| Crystal | System | Functional | Remark | Result |
|---|---|---|---|---|
| reduced-density amorphous InGaZnO4 (ρ = 5.53 g cm⁻³) | Zn atom (bonded to 4 O; 3.89 Å from the defect) at interstitial H (charge -1; as H on metal; nearest metals Zn at 1.6 Å, Zn at 1.7 Å, In at 3.2 Å, In at 3.4 Å and Zn at 3.4 Å) | r2SCAN | such values missed their lab check; a learned potential made the glass; usually not the lowest form at this charge | ⁶⁷Zn C_Q -27.0 MHz; electric field gradient asymmetry parameter 0.79 |
| reaction hfac* → CHC(CF3)O* + CF3CO* on Ir(211) | hfac: hexafluoroacetylacetonate | optB88-vdW//rev-vdW-DF2 | not checked against measurements | energy of reaction with all species adsorbed separately -0.47 eV |